Calculated properties

ωB97X-D3(BJ) run on the gas-phase ligand exchange TaH(CH3)2Cl2 + AlH3 → TaH2(CH3)Cl2 + AlH2(CH3) finished: ΔS_rxn at 298 K and 1 bar = 25.3 J/(mol K), zero-point energy correction to the reaction enthalpy = 3.7 kJ mol⁻¹
r2SCAN on HSE06 geometries run on GaN, substitutional boron on the gallium site adjacent to substitutional phosphorus on the nitrogen site, charge +1, spin 1/2, about Cs symmetry, nucleus: Ga with 4 N at 1.95 to 2.09 Å, 3.1 Å from the atom with the most spin (remark: this charge is never the stable one) finished: CQ(⁶⁹Ga) = 19.2 MHz, net unpaired spin inside the atomic Voronoi polyhedron = -0.001 electrons
RPBE//r2SCAN+rVV10 run on amorphous SiO2 with 4.1 OH per nm², etch step (*O)2Si(OH)2 + HF(g) + NH3(g) → (*O)2SiF(OH) + H2O(g) + NH3(g) (HF replacing OH, with NH3 as the proton's relay), at a site where one Si atom starts bonded to O at 1.60, O at 1.63, O at 1.64, O at 1.64 Å, 1.45 nm² cell (remark: r2SCAN+rVV10 missed its lab check on barriers; one patch of a glass that a learned potential made; one site of one small amorphous model; the surface is metastable, as it has a lower form) finished: intrinsic activation energy (relative to the adsorbed reactant) = 1.19 eV, relative energy of the transition state, with the separated reactants as zero = -0.01 eV, reverse reaction barrier with the products still adsorbed = 0.17 eV, overall activation energy with desorption included, taken as the largest climb from any state to a later one = 1.19 eV
PBEsol run on La-doped polar orthorhombic ZrO₂ (Pca2₁) with La on 6.25% of cation sites and charge-compensating vacancies on 1.56% of O sites, (001) film, -2% biaxial strain, Zr₃₀La₂O₆₃ SQS cell, homogeneous polarization switching via Pbcm with O crossing the cation planes (remark: the same calculation in r2SCAN+rVV10 missed its lab check; real films switch at far lower fields) finished: intrinsic coercive field from the maximum slope of the switching path, forward = 15.5 MV/cm, intrinsic Ec from the steepest slope of the path (backward) = 13.8 MV/cm
r2SCAN run on Fe at the coincidence interface of Cu(111) with Ru(0001), most stable site, one solute atom per 0.72 nm², matched at 13:12 surface cells, rotated by 16.1°, Ru strained by -2.7% and -2.7% (remark: an idealized interface, with no sites tried inside the Ru) finished: minimum Fe-Cu distance from the solute = 2.49 Å, minimum Fe-Ru distance from the solute = 2.58 Å, net Bader charge of the Fe solute = 0.45 e, local magnetic moment of the Fe solute from Hirshfeld analysis = 2.97 Bohr magnetons, site volume of the Fe solute from Voronoi tessellation = 12.1 Å³
harmonic transition-state theory on optB88-vdW//rev-vdW-DF2 run on reaction Si₃H₈* → SiH₃SiH₂* + SiH₃* on Si-terminated tetragonal WSi₂(112) precovered with 8.0 Cl per nm², lateral cell area: 1.24 nm² (remark: the same calculation in rev-vdW-DF2 missed its lab check on clean surfaces' barriers; the surface itself rearranges; the layer rearranges into a lower form than its reference; the layer has a lower arrangement that the search missed; counts from the reactant's rearranged layer; the top may be too high, as its layer is in a higher form than the reactant's; may include a further rebuilding of the surface) finished: log10 of the forward rate coefficient in s⁻¹ at 200 °C = -13.5, log10 of the forward rate coefficient in s⁻¹ at 300 °C = -9.3, log10 of the forward rate coefficient in s⁻¹ at 400 °C = -6.3
LDA run on HfO₂ with the monoclinic P21/c structure, Be acceptors on 3.12% of the cation sublattice, O-site vacancies (1.56%) providing charge compensation, film constrained in plane to the (001) net of the polar phase, biaxially strained by 0%, own lowest-energy orientation, alloy modeled by one Hf₃₁BeO₆₃ SQS (remark: not checked against measurements) finished: relative energy with respect to the ferroelectric Pca2_1 film = -52.6 meV per formula unit
r2SCAN ΔSCF on r2SCAN+rVV10 geometries run on pristine wurtzite ZnO(101̄0), C atom (in CHO2; bonded to H and 2 O) of reacted HCOOH (split into CHO2 (on Zn) and H (on O)), adsorbed at a surface density of 0.75 × 10¹⁴ per cm² (remark: not checked against measurements; other products may be lower) finished: initial-state contribution to the C 1s XPS shift relative to C bonded to H and 2 O in the isolated HCOOH molecule = 0.05 eV
HSE06 run on C in Fd-3m, Al on C's site next to interstitial C, charge -2, spin 1/2, about Cs symmetry, nucleus: C with 4 C at 1.43 to 1.60 Å, 2.25 Å from the atom with the most spin, mean of 2 alike finished: principal ¹³C hyperfine coupling constant of smallest magnitude = 31.4 MHz, intermediate-magnitude principal value of the ¹³C hyperfine tensor = 32.0 MHz, ¹³C hyperfine tensor eigenvalue with the largest absolute value = 41.6 MHz, core polarisation term of the ¹³C isotropic HFCC = -2.42 MHz
r2SCAN+rVV10//rev-vdW-DF2 run on decomposition of *AlH(CH₃)₂ to *AlH(CH₃) and *CH₃ over Al-terminated θ-CuAl₂(001) already covered by 6.8 I adatoms per nm², lateral cell area: 1.46 nm² (remark: the same calculation in rev-vdW-DF2 missed its lab check on clean surfaces' barriers; the surface itself rearranges; it binds differently on the clean surface) finished: transition-state destabilisation relative to the clean surface, both energies referenced to the gas (positive = less stable) = 1.42 eV
PBEsol run on AlN in P6₃mc, ordered alloy with B substituting for 1 of 4 Al atoms, wurtzite-type Al₃BN₄, charge-neutral Cm cell, B ordered in full (0001) layers, (101̄0)[1̄21̄0] shear with the remaining stresses relaxed to zero (remark: not checked against measurements; the cell distorts with no load, and only one orientation of that was followed; B has broken a bond, so the cell is no longer wurtzite; earlier instabilities weren't tested) finished: theoretical strength in shear τth (first local maximum of the Cauchy stress) = 10.1 GPa, engineering shear strain γ at the ideal shear strength = 19.2 %, ideal shear strength change (τ_alloy − τ_host)/τ_host = -39.6 %
r2SCAN+rVV10//rev-vdW-DF2 run on the reaction RuCl2(CO)3* → RuCl2(CO)2* + CO* on Al/Ru-terminated RuAl(110) (remark: this method puts whole depositions too far uphill; the slab's lower magnetic state isn't used) finished: reaction energy relative to isolated adsorbed species, without coadsorbate interactions = -0.83 eV